DFT results

With r2SCAN, we obtain for Ba5Nb4O15(0001) surface (P-3m1) an electron affinity (semilocal DFT) of 1.90 eV and a VBM depth below vacuum (semi-local functional) of 5.20 eV.